| compound | symmetry | case | method | remark | workfunction [eV] |
|---|---|---|---|---|---|
| Cu<sub>5</sub>Au(010) slab | Cmmm, No. 65 | 11.0 Å thick layer | PBEsol | - | 4.7 |
| RhLaBa<sub>2</sub>O<sub>6</sub>(110) slab | Fm-3m, No. 225 | 9.0 Å thick layer | PBEsol | - | 4.2 |
| AlPd<sub>2</sub>Sc<sub>4</sub>(0001) slab | R-3m, No. 166 | 22.0 Å thick layer | LDA | - | 2.9 |
| lanthanum diarsenide(001) slab | P2<sub>1</sub>/c, No. 14 | 5.1 Å thick layer | PBEsol | doubtful | 3.4 |
| Cr<sub>2</sub>W<sub>3</sub>(110) slab | P4/mmm, No. 123 | 6.4 Å thick layer | r2SCAN | - | 4.9 |
| RhFeS<sub>4</sub>(010) slab | P2<sub>1</sub>/c, No. 14 | 11.0 Å thick layer | r2SCAN | doubtful: the cells may be in different spin or electronic states, so their differences needn't come from the stated change | 4.8 |
| Hf<sub>4</sub>GeSi(100) slab | I422, No. 97 | 9.8 Å thick layer | PBEsol | - | 3.2 |
| Al<sub>3</sub>Ga<sub>2</sub>PtSc<sub>3</sub>(10-10) slab | P-62m, No. 189 | 5.8 Å thick layer | HSE12 | - | 3.8 |
| B2NP | P-4m2 | (100) surface, 10.1 Å film | PBEsol | doubtful | 4.9 |
| YAu8Al2 | C2/m | (110) surface, 8.1 Å film | HSE06 | - | 4.9 |
| ZnPtRhTi(100) slab | I-4m2, No. 119 | 4.0 Å thick layer | vdW-DF2 | - | 5.0 |
| Al<sub>2</sub>ZnAu<sub>2</sub>(010) slab | Pmmn, No. 59 | 10.8 Å thick layer | PBEsol | - | 4.7 |
| PdRh<sub>5</sub>Y<sub>6</sub>(010) slab | Cmmm, No. 65 | 7.2 Å thick layer | r2SCAN | - | 3.6 |
| Pd2Bi | Cmc21 | (010) surface, 18.2 Å film | r²SCAN+SOC | - | 4.3 |
| Ti<sub>3</sub>ZrN<sub>2</sub>(010) slab | Amm2, No. 38 | 13.9 Å thick layer | r2SCAN | - | 3.6 |
| Mo<sub>3</sub>Nb<sub>2</sub>Ti(110) slab | P4/mmm, No. 123 | 6.7 Å thick layer | r2SCAN | - | 4.7 |
| MnB4 | Pnnm | (010) surface, 8.0 Å film | mBEEF | doubtful | 6.0 |
| W2Co | I4/mcm | (101) surface, 9.2 Å film | SCAN+rVV10 | - | 4.8 |
| GaZnBa(010) slab | Pnma, No. 62 | 9.7 Å thick layer | r2SCAN | - | 2.4 |
| SnInAu<sub>4</sub>Sb<sub>2</sub>(100) slab | I4/mmm, No. 139 | 8.5 Å thick layer | MS-B86bl | - | 4.3 |
| Hf<sub>5</sub>Te<sub>4</sub>(101) slab | I4/m, No. 87 | 10.5 Å thick layer | SOGGA | - | 3.7 |
| Mo<sub>4</sub>TiS<sub>8</sub>Se<sub>2</sub> | Cm, No. 8 | isolated sheet, 2 ML | LDA | doubtful | 5.7 |
| In<sub>5</sub>YLa<sub>4</sub>(110) slab | P4/mmm, No. 123 | 5.4 Å thick layer | HSE06 | - | 3.0 |
| Al<sub>2</sub>Ba<sub>3</sub>Ge<sub>4</sub>(010) slab | C2/m, No. 12 | 4.3 Å thick layer | r2SCAN | doubtful | 2.6 |
| ZnPtSr(10-10) slab | P-62m, No. 189 | 18.8 Å thick layer | TASK | - | 1.3 |
| ScPo | P63/mmc | (11-20) surface, 6.0 Å film | r2SCAN | - | 3.3 |
| Mo<sub>2</sub>Ta<sub>5</sub>(101) slab | I4/mmm, No. 139 | 9.6 Å thick layer | r²SCAN+SOC | - | 3.9 |
| NiPd<sub>2</sub>VGe<sub>2</sub>(001) slab | P-4m2, No. 115 | 19.9 Å thick layer | optB88-vdW | - | 4.7 |
| CoPS | Pmn21 | (010) surface, 8.7 Å film | r2SCAN | doubtful | 5.2 |
| AlZnCu<sub>2</sub>Sc<sub>4</sub>(11-20) slab | R-3m, No. 166 | 4.6 Å thick layer | r²SCAN+rVV10 | - | 3.7 |
| InMg<sub>6</sub>Ba<sub>2</sub>(100) slab | C2/m, No. 12 | 10.6 Å thick layer | HSE06 | - | 2.7 |
| FeLaSi<sub>2</sub>(11-20) slab | R-3m, No. 166 | 5.9 Å thick layer | PBEsol | doubtful | 3.8 |